ωB97M-V/SMD//B3LYP-D4 predicts that the aqueous cleavage of the Zn-O bond of Zn(OH)(H2O)2-OZn(OH)(H2O)2 (a cluster model of an oxide of In, Ga, Zn or Sn, such as IGZO or ITO) by two HF (microsolvated by 3 additional H2O, c(preassociated etchant) = 1 mol/L, entering ligand first adds to the metal center) (remark: this method missed its lab check; the metal has fewer neighbors than in many solids, so may react far more easily than its film; the metal may hold too few waters; ωB97M-V's barriers on metals are below measured ones; forms with a further bridge, which can be much lower, were left out) has a ΔE‡_elec(gas) contribution to ΔG‡ (25 °C) of 19.3 kJ mol⁻¹, a ΔΔG‡_solv (continuum model, 25 °C) of 6.3 kJ mol⁻¹, a vibrational zero-point term in the activation Gibbs energy at T = 25 °C of 1.8 kJ mol⁻¹, a thermal enthalpy contribution to ΔG‡ at 25 °C of -4.5 kJ mol⁻¹ and an entropic contribution (−TΔS‡) to the Gibbs free energy of activation at 25 °C of 9.8 kJ mol⁻¹. PBEsol ΔSCF on r2SCAN+rVV10 geometries predicts that a surface O atom (bonded to 3 Zn, and to Hf of the adsorbate; level with the adsorbate-free surface's top heavy atom) beside the adsorbed product of the step Hf(NEtMe)4 → Hf(NEtMe)3* + NEtMe* on bare w-ZnO(10-10) (adsorbed at a surface density of 0.75 × 10¹⁴ per cm²) (remark: its lab check passed, but had no case like this; the product may have lower forms) has an O 1s core-electron binding energy (CEBE) from the adsorbate-free substrate's vacuum level on a scale anchored to one measured line of 535.39 eV and a binding energy offset of the oxygen 1s photoemission peak from the substrate's own peak of -0.23 eV. HSE06+rVV10 on r2SCAN+rVV10 geometries gives one Ga atom on free-standing pristine monolayer 1H-MoSe2 (where it lands, in a periodic sheet of 81 atoms) (remark: the spin state depends on the k-mesh) a highest occupied molecular orbital (HOMO) energy with respect to the vacuum on the atom's side of the sheet of -4.05 eV and a LUMO energy relative to the vacuum level on the atom's side of -3.65 eV. rev-vdW-DF2 predicts that the reaction SiHBr3* → SiBr3* + H* on W(110) (remark: not checked against measurements) has a reaction energy relative to isolated adsorbed species, without coadsorbate interactions of -2.16 eV. RPBE//r2SCAN+rVV10 gives the etch reaction 1/2 In2O3(s) + 3 HCl(g) + NMe3(g) → InCl3(NMe3)(g) + 1.5 H2O(g) of bulk solid In2O3 (Ia-3) (remark: only r2SCAN+rVV10 has a lab check's verdict; the last uptake includes an O atom's return to its site) an overall reaction energy per atom removed of -2.19 eV. ωB97M-V//ωB97X-D3(BJ) predicts that Cl⁻ production by DEA to gas-phase PbOCl2 with PbOCl as the neutral fragment (remark: not checked against measurements) has a 0 K thermochemical limit for the reaction of -2.03 eV. transition-state theory on optB88-vdW//r2SCAN+rVV10 predicts that MoO2Cl2 adsorbed on a full inhibitor layer of trimethoxy(propyl)silane (bound by Si(nPr)(OMe)3 + H* → SiC5H13O2* + CH4O; 2.3 per nm²) on hydroxylated monoclinic ZrO2(-111), with 4.5 bridging OH per nm² (1.33 nm² cell, gas at 10 Pa) (remark: not checked against measurements; with estimated vibrations) has a log10 θeq of the intact molecule at 400 °C, neglecting reactions of -10.5. r2SCAN+rVV10 with PBEsol's Born charges and ε∞ predicts that perovskite-type SrHfO3 (single-domain (001) film, +3% biaxial epitaxial strain, Pnma, apc ≤ bpc, at 0 K and constant strain) (remark: not checked against measurements) has a Tr(ε_static)/3 of 45.2, a static dielectric constant εs normal to the film plane of 25.4, a zero-frequency relative permittivity along a of 55.2, a static permittivity εb of 55.2 and a total (ionic + electronic) dielectric constant in the c direction of 25.4. RPBE//rev-vdW-DF2 predicts that C2H2* dissociation to CHC* + H* on the HfN(100) surface exposing both Hf and N (remark: the program warned about an electronic state) has an energy barrier for the surface reaction from the adsorbed initial state of 1.11 eV. r2SCAN + a wind-force scattering model predicts that a single Cu self-diffusion hop by the vacancy mechanism in AlCu3 (#59) (2.56 Å hop between equivalent Cu(4e) sites, fractional vector (-0.5, 0, -0.33), a < b) (remark: this method missed its lab check) has a K (= Z*w·ρ, j ∥ jump direction, negative along the electron flow) of -70 μΩ·cm, a product of wind effective charge and resistivity, K = ρZ*_wind, current along the a axis (negative if the atom is pushed with the electrons) of -96 μΩ·cm and a wind-force parameter K = Z*w ρ for c-axis current (negative when the electron wind pushes the atom along the electron flow) of -18 μΩ·cm. LAK on r2SCAN geometries predicts that a Zn atom (neighbours O at 1.96, 2.00, 2.02 and 2.06 Å; H at 1.80 Å; nearest metal In at 3.01 Å; 1.8 Å from the defect) at interstitial H (charge 0; as H on metal; nearest metals Zn at 1.7 Å, Zn at 1.8 Å, Zn at 2.9 Å, In at 3.1 Å and Zn at 3.2 Å) in amorphous oxide of In and Zn in the atomic ratio 1:2 (remark: a learned potential made the glass; the isotropic part lacks core polarization; this form is never the stable one in HSE06) has a zinc-67 isotropic hyperfine constant of -32.7 MHz, a ⁶⁷Zn hyperfine principal value (smallest in magnitude) of -25.5 MHz, a principal value of A(⁶⁷Zn) with the second-largest magnitude of -26.9 MHz and a zinc-67 principal hyperfine parameter A of largest magnitude of -45.7 MHz. r2SCAN-D4/SMD//B3LYP-D4 gives the aqueous cleavage of the Si-O bond of SiF3-OSiH3 (a cluster model of SiO2) by F⁻ with NH4⁺ (3 further explicit waters, etchant at 1 mol/L, its parts already together, associative path) (remark: this method missed its lab check) a Gibbs free energy of the reactant complex relative to the separated reactants at 25 °C of 28.4 kJ mol⁻¹, a G(first intermediate, adduct) − G(separated reactants) at 25 °C of -27.9 kJ mol⁻¹, a ΔG‡(TS2) with respect to the separated reactants for Si–O bond formation at 25 °C of -12.1 kJ mol⁻¹, a ΔG(IM2) relative to isolated reactants (adduct, T = 25 °C) of -27.1 kJ mol⁻¹, a ΔG‡ of TS3 (step with 3 H transfers) with respect to the separated reactants at 25 °C of -6.9 kJ mol⁻¹ and an Int3 adduct free energy vs. free reactants (25 °C) of -6.2 kJ mol⁻¹. ωB97M-V//ωB97X-D3(BJ) gives the gas-phase reaction RuH3⁻ → RuH2 + H⁻ (remark: not checked against measurements; a ground state's spin is unsure) a reaction energy for dissociation at 0 K of 2.78 eV. ωB97M-V//ωB97X-D3(BJ) predicts that the gas-phase dissociation AlMe2 → AlMe + CH3 (remark: not checked against measurements) has a bond dissociation energy (BDE) at 0 K of 1.77 eV. rev-vdW-DF2 gives the surface step MoF* + H* → Mo* + HF* over Si-terminated Mo5Si3(110) (remark: the saddle is only one stage's, and another may be higher; DFT didn't follow the whole path; the saddle is mainly another motion than the bond's breaking) a TS Mo···F distance (bond cleavage) of 5.33 Å, a F-H separation at the saddle point for the nascent bond of 0.94 Å, an imaginary frequency of the transition state (magnitude, rigid slab) of 147 1/cm, a net QTAIM charge on the adsorbate in the transition state of -0.02 e and a zero-point energy contribution to the forward activation barrier of 0.02 eV. r²SCAN gives Si substituting for Ga (Si_Ga) in beta-gallium sesquioxide (Wyckoff letter i, multiplicity 4, bonded to 4 O, mean bond length 1.85 Å) a minimum Si–O interatomic distance in charge state +1 of 1.65 Å and an off-center displacement of Si (charge state +1) of 0.02 Å. HSE06 + Boltzmann transport with a constant mean free path gives LuPd2Si (Pnma) (r2SCAN structure, axes c < b < a) (remark: the same calculation in r2SCAN missed its lab check; so anisotropic that a polycrystal's value can lie far from the mean) an ordinary low-field Hall coefficient RH for B ∥ a at 295 K (negative for electrons) of -2.62 ×10⁻¹⁰ m³/C, an ordinary RH at 295 K (H ∥ b, low-field limit, negative if electron-like) of -3.99 ×10⁻¹⁰ m³/C, an ordinary Hall coefficient R0 in the low-field limit (T = 295 K, H ∥ c, negative for electrons) of -8.51 ×10⁻¹⁰ m³/C and a direction-averaged ordinary low-field Hall coefficient RH at 295 K (negative for electrons) of -5.04 ×10⁻¹⁰ m³/C. ωB97M-V//ωB97X-D3(BJ) predicts that the gas-phase dissociative ionization e⁻ + BH(OEt) → B(OEt) + H⁺ + 2 e⁻ (remark: not checked against measurements) has a 0 K thermochemical limit for the reaction of 15.69 eV. PBEsol (partly with r2SCAN force constants) + T-matrix and Boltzmann transport gives Ru substituting for Ga (Ru_Ga) in GaAs (gallium monoarsenide) (1E20 defects/cc, defect charge +1, free-carrier scattering off) (remark: the same calculation in r2SCAN missed its lab check on dopants that give free carriers; the defect's scattering is probably a little low; from a small supercell, whose images affect the defect strongly) a lattice thermal conductivity κL at 200 K of 44.4 W/(m·K), a lattice thermal conductivity κL at 400 K of 21.9 W/(m·K) and a lattice thermal conductivity κL at 600 K of 14.2 W/(m·K). binary-encounter-Bethe (BEB) theory on Hartree-Fock orbitals with an ωB97M-V threshold predicts that gaseous In(OiPr) (name: isopropoxoindium) (remark: not checked against measurements) has a total electron-impact ionization cross section at 70 eV of 13.7 Å², a total electron-impact ionization cross section at 100 eV of 13.5 Å², a total electron-impact ionization cross section at 200 eV of 11.0 Å², a total electron-impact ionization cross section at 500 eV of 6.68 Å² and a total electron-impact ionization cross section at 1000 eV of 4.12 Å². PBEsol (partly with r2SCAN force constants) + T-matrix and Boltzmann transport predicts that S substituting for O (S_O) in alpha-beryllium monoxide (defect charge q = 0, n_def = 1 × 10^20 cm^-3, orientation-averaged) (remark: the same calculation in r2SCAN missed its lab check) has a lattice thermal conductivity κL at 200 K of 353 W/(m·K), a lattice thermal conductivity κL at 400 K of 167 W/(m·K) and a lattice thermal conductivity κL at 600 K of 112 W/(m·K). r²SCAN gives an O atom (bonded to 1 Ga and 2 Zn; 3.42 Å from the defect) at interstitial H (charge -1; as H on metal; nearest metals Zn at 1.6 Å, In at 2.2 Å, Ga at 2.2 Å, Ga at 3.3 Å and Zn at 3.6 Å) in amorphous 1:2:1 indium-gallium-zinc oxide (remark: not checked against measurements; a learned potential made the glass; usually not the lowest form at this charge; includes a lasting rearrangement of the glass; without the cell's charged background, about 0.2 eV higher per unit of positive charge; with the core hole its sign may differ) an initial-state contribution to the O 1s binding energy shift from the average over O atoms in the defect-free film of 0.00 eV and an initial-state O 1s core-level binding energy shift relative to the same atom in the defect-free structure of 0.19 eV. r2SCAN+rVV10 gives one K atom on a free-standing 1H-WSe2 sheet with an isolated W vacancy (remark: this method missed its lab check) an adsorption energy at the most stable site, relative to the isolated atom (positive = bound) of 2.95 eV, an ETS (through-sheet penetration, free atom = 0) of -0.18 eV, an adsorption energy at the most stable site relative to bulk K, negative if more stable than the bulk of -2.03 eV, a ΔETS for passing through the sheet (ref. bulk K) of 0.74 eV, an energy of the lowest-energy site referenced to the adatom on the pristine sheet of -1.73 eV and a transition-state energy for passing through the sheet, relative to an adatom on the pristine sheet of 1.04 eV. PBE0-D3(BJ)//ωB97X-D3(BJ) predicts that H⁺ fragment ion production via e⁻ + SiH2FBr → SiHFBr + H⁺ + 2e⁻ in the gas phase (remark: not checked against measurements) has a 0 K thermochemical limit for the reaction of 17.36 eV.